Computed values

tetragonal In5Sb3As2 [I-4m2, No. 119] | SCAN | heat of formation -0.21 eV atom⁻¹